First-principles data

crystal, space group, case, theory, remark, result
CClSb, I4mm, under 1.5 GPa, r²SCAN+D3(BJ), -, atomic volume 30.3 Å^3/atom
AgCuCo₆, Pmm2, under 7.5 GPa, EAM (force field), -, atomic volume 11.6 Å^3/atom
La2NiIn4Ge2, I4/mmm, -, DFT (r2SCAN), -, ρ 7.301 g/cm^3; average nearest-neighbor distance 2.861 Å; length of lattice vector a 4.509 Å; unit-cell edge length c 21.05 Å; average In-site bond length (11 nearest neighbors) 3.075 Å
RhCo, P3̄m1, -, PET-OMat-S (machine-learned potential), -, Voigt–Reuss–Hill shear modulus 105.2 GPa; Young's modulus E in the Hill approximation 269.6 GPa; elastic stiffness constant C11 368.0 GPa; elastic stiffness constant C12 134.4 GPa; elastic stiffness constant C13 117.2 GPa; elastic stiffness constant C33 374.1 GPa
YLu5Ru4Ni2, I4/mmm, -, hybrid DFT (HSE06), -, theoretical Eg 0.00 eV
TlNiScF6, P312, -, DFT (PBEsol), -, lowest q = 0 optical phonon frequency ν_opt (minus sign if imaginary) 53.95 1/cm
Sc4ZnCuGa2, P4/mmm, -, DFT (r2SCAN), -, formation energy -0.54 eV/atom
TiWAl10, P312, +0.5% biaxial strain in the (0001) plane, SCAN+rVV10, doubtful, maximum site-projected spin moment 0.746 Bohr magnetons
MgCd₅Se₄Te₂, P3m1, uniaxially strained by +0.8% along [112̄0], DFT (r2SCAN), -, "strain energy 0.204 meV/atom; σ (uniaxial, tension positive) 0.331 GPa"
Lu4Pd5In, P4/mmm, -, r²SCAN-L, doubtful: it includes the strain energy of another functional's geometry, formation energy -0.81 eV/atom
Ga₂In₅N₇, R3m, -, MACE-MPA-0 (machine-learned potential), -, elastic stiffness constant C44 45.47 GPa; Poisson's ratio (Voigt–Reuss–Hill average) 0.308; empirically predicted hardness HV 7.990 GPa; polycrystalline P-wave velocity 5.436 km/s; shear sound speed (polycrystalline) 2.861 km/s; θD from the mean sound velocity 387.1 K
Sn₃S₂Te₄, P3m1, -, MS-PBEl, -, mean density of states in a window of roughly ±0.2 eV centred on EF 0.264 states/eV per atom